Relaxed structures from a DFT study of interstitial H in amorphous In-Al oxide (In:Al = 2:1)

They can include metastable forms and reference structures, such as a clean host or a free molecule. Learned potentials proposed many of the starting structures, and made any amorphous part.

A periodic cell (Al20In40O90), relaxed in r2SCAN:
150
Lattice="12.4821 0 0 0 12.4821 0 0 0 12.4821" pbc="T T T"
O 5.025 6.78 0.246
In 10.328 11.549 0.294
O 3.248 8.558 0.38
O 8.171 11.514 0.411
In 4.61 11.641 0.393
In 0.697 4.165 0.494
O 5.675 9.786 0.617
O 5.136 3.948 0.677
O 7.491 5.567 0.678
O 0.618 9.066 0.653
In 1.588 10.903 0.705
O 7.532 2.219 0.867
O 10.351 7.486 0.888
Al 5.806 2.373 0.99
O 12.079 2.408 1.004
O 12.38 12.079 0.969
O 2.423 3.146 1.113
Al 11.376 8.958 1.119
O 9.885 0.964 1.225
In 8.793 4.094 1.295
In 8.256 7.337 1.452
O 12.309 5.349 1.878
O 3.234 11.267 1.918
In 7.972 0.398 1.996
In 3.509 7.338 2.067
O 10.718 10.368 2.165
Al 11.074 6.507 2.344
Al 11.081 1.989 2.397
O 5.026 1.997 2.497
In 3.881 3.794 2.502
O 6.03 11.921 2.528
O 9.449 5.734 2.573
O 7.952 8.964 2.64
O 2.722 5.533 2.687
O 11.957 8.057 2.674
O 9.655 2.996 2.804
O 5.398 7.652 2.916
In 6.06 9.733 2.953
O 0.838 10.61 3.223
Al 11.74 11.426 3.279
O 11.482 0.653 3.49
O 5.81 4.664 3.508
Al 0.799 8.853 3.502
In 0.885 4.843 3.645
O 2.537 8.521 3.598
Al 5.528 0.724 3.702
O 8.619 11.913 3.67
O 12.06 3.154 3.789
O 7.086 1.862 3.907
In 9.295 9.961 3.852
In 2.926 11.004 3.949
Al 5.715 6.356 4.05
O 11.47 6.014 4.217
O 3.877 0.383 4.26
O 3.11 3.179 4.434
In 10.194 4.296 4.38
Al 6.785 3.513 4.477
O 4.786 10.018 4.709
O 10.966 10.822 4.821
O 9.726 8.115 4.917
O 7.115 6.619 5.014
Al 2.953 1.572 5.118
O 0.183 8.497 5.116
O 8.277 4.152 5.244
O 4.395 6.459 5.216
Al 11.279 7.436 5.244
O 7.487 9.494 5.199
In 8.347 0.658 5.253
O 1.403 0.858 5.324
In 11.96 1.661 5.36
O 6.202 0.223 5.529
O 1.628 5.293 5.49
Al 8.118 7.909 5.581
In 3.736 8.401 5.692
In 3.631 4.65 5.848
O 9.858 1.813 5.937
O 2.136 10.466 5.891
O 5.794 3.506 5.993
O 11.339 3.958 6.329
In 6.447 10.783 6.401
Al 1.002 9.204 6.492
O 3.534 1.385 6.803
In 7.17 5.259 6.767
In 10.726 11.219 6.846
O 8.574 11.693 6.837
O 11.375 6.876 6.902
In 0.324 5.367 6.996
O 2.06 7.895 6.98
O 12.029 0.348 7.08
In 5.603 1.626 7.1
O 8.253 7.275 7.227
In 1.734 12.161 7.176
In 9.813 3.173 7.518
O 12.376 10.002 7.544
O 4.585 8.816 7.642
O 3.265 4.189 7.77
O 5.788 6.086 8.072
O 8.117 4.069 8.223
O 6.823 9.927 8.29
O 6.043 12.384 8.329
In 9.957 6.909 8.419
In 3.027 2.329 8.698
O 1.442 0.992 8.843
In 6.555 7.895 8.8
O 2.934 11.197 8.807
O 5.347 2.649 8.926
O 0.581 4.938 8.944
In 3.045 8.024 8.851
O 10.402 11.438 8.942
In 8.244 11.605 9.015
O 11.037 2.546 9.075
In 4.892 10.595 9.247
In 11.814 0.589 9.288
In 4.71 4.776 9.309
O 10.339 5.114 9.428
O 10.799 8.266 9.66
In 12.116 9.811 9.666
Al 11.706 4.045 9.757
O 3.113 6.19 9.751
O 8.255 6.997 9.884
O 1.388 8.606 9.964
O 3.678 0.927 10.19
O 7.965 0.984 10.178
In 8.29 4.871 10.219
O 0.5 11.529 10.244
In 5.834 0.993 10.256
Al 1.807 5.013 10.294
Al 2.21 12.212 10.268
O 3.043 3.696 10.427
O 5.008 8.635 10.352
O 8.251 10.236 10.533
O 6.251 4.871 10.768
O 0.336 3.688 11.023
In 9.337 8.531 11.08
O 5.869 11.386 11.06
O 11.018 0.744 11.33
O 1.495 0.977 11.638
O 2.943 11.195 11.63
In 9.153 1.696 11.707
O 9.29 3.76 11.738
O 1.454 5.833 11.849
In 1.607 7.83 11.818
In 3.129 2.203 11.904
O 10.848 9.733 11.997
Al 7.194 10.318 11.979
Al 4.897 8.417 12.138
O 7.685 8.539 12.313
Al 12.44 1.053 12.427
O 5.065 1.247 12.355
Al 5.909 5.341 12.428
